First-principles data

| formula | symmetry | case | method | remark | result |
|---|---|---|---|---|---|
| Ti2TaRu6Al3 | P-3m1 | (10-10) surface, 11.1 Å film | vdW-DF2 | - | density of states within about 0.2 eV of the Fermi energy 0.455 states/eV per atom |
| hafnium monosilicide (HfSi) | - | (001) thin film, thickness t ≈ 8 Å | PBEsol | - | WF 4.10 eV |
| CaLaInGa | F-43m, No. 216 | (110) surface plane, 8.0 Å thick | PBEsol | - | density of states within about 0.2 eV of the Fermi energy 0.739 states/eV per atom |
| TaPd9Sb2 | P4/mmm | neutral Ta-on-Pd antisite (site 4 of 4), 24-atom cell | r2SCAN-L | - | density of states within about 0.4 eV of the Fermi energy 0.538 states/eV per atom |
| La₃Rh₂CuIn₃ | P-62m, No. 189 | - | HSE06 | - | calculated Eg 0.00 eV |
| MnAl2 | Fddd | (010) surface, 3.9 Å film | LDA | - | density of states within about 0.2 eV of the Fermi energy 1.034 states/eV per atom; spin polarisation in the vicinity of the Fermi level -48.61 %; largest on-site spin moment 2.525 μ_B |
| Ag₂MoBr₆ | R-3, No. 148 | atomically thin sheet, 2-layer-thick film | rVV10 | - | density of states within about 0.2 eV of the Fermi energy 0.579 states/eV per atom; spin polarisation in the vicinity of the Fermi level 97.53 %; largest on-site spin moment 1.785 μ_B |
| barium orthosilicate (Ba₂SiO₄) | P2₁/m, No. 11 | (010) surface plane, 8.5 Å thick | PBEsol | - | ionization potential 5.37 eV |
| TaNb₃N₄ | Amm2, No. 38 | neutral nitrogen vacancy defect (next to 4 Nb and 2 Ta), 24 atoms per supercell, pure elements as reference | SevenNet-l3i5 (machine-learned potential) | - | formation enthalpy 3.67 eV |
| V₅Se₄ | I4/m, No. 87 | substitutional gold impurity at the vanadium site (12-fold site), 1 out of 15 | HSE12s | - | density of states within about 0.4 eV of the Fermi energy 0.438 states/eV per atom |
| Ga₃AlN₂P₂ | Cm, No. 8 | - | PBEsol | - | density of states within about 0.4 eV of the Fermi energy 0.084 states/eV per atom |
| HfSeTe | C2/m, No. 12 | - | r2SCAN+D3(BJ) | - | cell parameter a 14.51 Å; lattice parameter b 3.870 Å; unit-cell edge length c 6.682 Å |
| Ta₃Ag₂ | I4/mmm, No. 139 | (110) surface plane, 7.1 Å thick | EAM (force field) | - | γ_surf 1.53 J/m^2 |
| delafossite ScCuO₂ | R-3m, No. 166 | substitutional tellurium impurity at the copper site, 1 out of 7 | PBEsol | - | total spin magnetic moment of the cell 0.907 μ_B; largest on-site spin moment 0.102 μ_B |
| AuAg | P-3m1, No. 164 | (10-11) surface plane, 9.6 Å thick | LDA (VWN) | - | calculated Eg 0.00 eV |
| molybdenum phosphide (MoP) | P3m1, No. 156 | substitutional fluorine impurity at the phosphorus site, 1 out of 18 | PET-MAD-S 1.6 (machine-learned potential) | - | substitutional energy 0.71 eV |
| MgSc₃Ni₂ | P4/mmm, No. 123 | (110) surface plane, 6.7 Å thick | PET-OMat-S (machine-learned potential) | - | γ_surf 1.10 J/m^2 |
| GaAlS₃ | Cmc2₁, No. 36 | atomically thin sheet, layer count 1 | HSE06+D3 | - | calculated direct band gap 4.081 eV; mh* (harmonic average over directions) 0.547 m_e |
| Zr3WC4 | R-3m | - | PBEsol | - | density of states within about 0.4 eV of the Fermi energy 0.254 states/eV per atom |
| Sc₄BiAsSe₂ | P2/m, No. 10 | - | mBEEF | - | density of states within about 0.4 eV of the Fermi energy 0.444 states/eV per atom |
| NbIr | Pmma, No. 51 | substitutional gallium impurity at the iridium site (site 1 of 2), 1 out of 12 | r2SCAN | - | cell parameter a 13.75 Å; lattice parameter b 2.855 Å; unit-cell edge length c 4.849 Å; avg. dopant–NN distance (12 neighbors) 2.830 Å; per-atom volume change ΔV/V0 0.030 % |
| SrHgGeSe4 | Ama2 | P substituting for Se (site 1 of 3), 1 in 16 | r2SCAN | - | cell parameter a 10.87 Å; lattice parameter b 10.88 Å; unit-cell edge length c 6.714 Å; avg. dopant–NN distance (2 neighbors) 2.359 Å; per-atom volume change ΔV/V0 -0.447 % |
| ZrTiF₆ | R-3m, No. 166 | substitutional scandium impurity at the zirconium site, 1 out of 4 | PBEsol | - | density of states within about 0.4 eV of the Fermi energy 0.477 states/eV per atom; total spin magnetic moment of the cell 0.000 μ_B; largest on-site spin moment 1.131 μ_B |
| Zr₃RhCo₂Ga₃ | - | (10-10) thin film, thickness: approx. 12 Å, indexing: ordered cell, substitution: Ni for outermost Co | HSE06 | - | calculated Eg 0.00 eV |
| LaYSc2O6 | Pmn21 | (010) surface, 11.5 Å film | HSE06 | - | γ_surf 1.21 J/m^2 |
| FePtCu₂ | P4mm, No. 99 | (110) surface plane, 3.8 Å thick | PBEsol | - | net magnetization 0.89 μ_B/atom |
| Ba₅Bi₃O | Fmmm, No. 69 | neutral bismuth vacancy defect (site 2 of 3), 36-atom simulation cell | PBEsol | - | density of states within about 0.4 eV of the Fermi energy 0.216 states/eV per atom |
| Hf₂Zn₂Ga | Cmmm, No. 65 | - | r2SCAN+SOC | - | density of states within about 0.2 eV of the Fermi energy 0.410 states/eV per atom |
| NiTi2O5 | Cmcm | - | r2SCAN | doubtful | average electron effective mass 2.10 m_e |
| WIr₅Al₄ | P4/mmm, No. 123 | (101) surface plane, 11.4 Å thick | optB88-vdW | - | WF 4.31 eV |
| AuCu₄Si | C2/m, No. 12 | neutral silicon-on-gold antisite defect, 24 atoms per supercell, pure elements as reference | r2SCAN+SOC | doubtful: it includes the strain energy of another functional's geometry | formation enthalpy 0.15 eV |
| AgAu7CuSn2 | Cm | - | HSE06 | - | ΔEf -0.04 eV per atom |